Cu at an interstitial site in bixbyite indium oxide (q = +1, without phonon-carrier scattering) was studied in HSE06 (partly with r2SCAN force constants) + T-matrix and Boltzmann transport (remark: the same calculation in r2SCAN missed its lab check on dopants that give free carriers; the defect's scattering is probably a little low), where its number density of defects degrading the 300 K lattice thermal conductivity by 10% equals 9.3e+18 per cm³ and its number density of defects degrading the 300 K lattice thermal conductivity by 50% equals 2.2e+20 per cm³.

Within r2SCAN on HSE06 geometries, a Fe substitutional on Si in beta-silicon nitride (charge -1, spin 5/2, about Cs symmetry, nucleus: Si with 4 N at 1.68 to 1.74 Å, 3.07 Å from the atom with the most spin) is found to have a net spin within the atom's Voronoi cell of 0.015 electrons.

Within PBEsol on rescaled r2SCAN geometries, a freestanding (111) thin film (t = 1.11 nm) of iridium (Ir) in Fm-3m, no. 225 (5-layer slab) (remark: this method missed its lab check on elements' work functions) is found to have a work function of 5.66 eV.

a substitutional Ni impurity at a lattice site 4.6 Å beneath the (111) surface of Pt was studied in rev-vdW-DF2 (remark: this method missed its lab check on pure metals; magnetic, but relaxed without spin), where its substitutional defect formation energy E_f (μ_Ni from ferromagnetic bulk Ni, μ_Pt from bulk Pt) equals -0.19 eV.

the Ru–Cd pair (neutral atoms, isolated) (b = 0 trajectory on the lowest electronic state found, as a function of relative translational energy) was studied in scalar-relativistic PBE0 (remark: not checked against measurements), where its distance of closest approach at 1 eV equals 2.178 Å, its distance of closest approach at 3 eV equals 1.989 Å, its distance of closest approach at 10 eV equals 1.742 Å, its distance of closest approach at 30 eV equals 1.481 Å, its distance of closest approach at 100 eV equals 1.189 Å and its distance of closest approach at 300 eV equals 0.934 Å.

Within rev-vdW-DF2, one Nb atom on free-standing monolayer 1H-TaS2 with one S vacancy in the upper face (where it lands from below) is found to have a Bader effective charge of Nb, positive for electron loss of 1.13 e, a μ_Nb (Hirshfeld) of 0.00 Bohr magnetons, a total spin moment of the cell of 0 Bohr magnetons, a shortest Nb–S interatomic distance of 2.30 Å and a shortest Nb–Ta interatomic distance of 2.88 Å.

Within RPBE//rev-vdW-DF2, the elementary step BH3* → BH2* + H* on Cl-covered Ru(0001) with 5.9 preadsorbed Cl atoms per nm² (in-plane cell area 1.02 nm²) (remark: not checked against measurements) is found to have a reaction energy with each species adsorbed separately of -0.24 eV.

ZrO2 with the monoclinic P21/c structure, Lu acceptors on 6.25% of the cation sublattice, O-site vacancies (1.56%) providing charge compensation (on a (001) polar-phase template at +2% epitaxial strain, in its own energetically favored orientation, one Zr30Lu2O63 quasirandom configuration) was studied in LDA (remark: not checked against measurements), where its minimum pseudocubic lattice parameter equals 5.121 Å, its second-longest pseudocubic lattice parameter equals 5.127 Å and its largest of the three pseudocubic cell lengths equals 5.320 Å.